Calculated properties

Task: estimate the LAK on r²SCAN geometries result for an O atom (bonded to 1 In, 1 Ga and 2 Zn; 3.36 Å from the defect) (the higher in coupling of 2 such) at an O vacancy (charge 0; the missing O was bonded to 2 In and 1 Zn; nearest metals Zn at 1.7 Å, In at 1.9 Å, In at 2.4 Å, Zn at 2.9 Å and Zn at 3.1 Å) in a-InGaZnO4 (cooling rate 270 K/ps) (remark: such values missed their lab check; a learned potential made the glass).
Answer: ¹⁷O quadrupolar coupling constant C_Q 4.93 MHz

Q: What does LAK on r²SCAN geometries give for an O atom (bonded to 3 Ga at 1.84 to 2.03 Å) (the lower in coupling of 2 such) in amorphous Ga2O3 (defect-free, quenched sample 1) (remark: such values missed their lab check; a learned potential made the glass)?
A: The ¹⁷O quadrupolar coupling constant C_Q is 3.87 MHz.

Q: What does LAK on r²SCAN geometries give for an O atom (bonded to 1 In, 2 Ga and 1 Zn; 3.43 Å from the defect) at interstitial H (charge -1; as H on metal; nearest metals Zn at 1.7 Å, Zn at 1.8 Å, In at 2.4 Å, In at 3.2 Å and Ga at 3.2 Å) in amorphous In-Ga-Zn-O (In:Ga:Zn = 4:2:3) (remark: such values missed their lab check; a learned potential made the glass; usually not the lowest form at this charge; includes a lasting rearrangement of the glass)?
A: The ¹⁷O quadrupolar coupling constant C_Q is 2.58 MHz.

Task: estimate the r2SCAN meta-GGA result for an O atom (bonded to 2 In and 1 Zn; 2.77 Å from the defect) at an O vacancy holding one H (charge +1; as H on metal; the missing O was bonded to 1 In and 2 Zn; nearest metals In at 1.8 Å, Zn at 2.1 Å, Zn at 2.7 Å, In at 3.6 Å and In at 3.6 Å) in amorphous In-Zn-O with In:Zn = 5:1 (remark: such values missed their lab check; a learned potential made the glass).
Answer: ¹⁷O quadrupolar coupling constant C_Q 4.94 MHz and η_Q 0.57